First-principles data

Calculations on Sn on Ge's site next to interstitial H in diamond-cubic Ge (Fd-3m) (at the measured lattice, charge -1, C3v symmetry) with r²SCAN (remark: the cell may be too small) yield a H-Ge bond distance at the defect in the 64-site cell with one k-point of 1.639 Å and a net spin magnetic moment of 0 μB.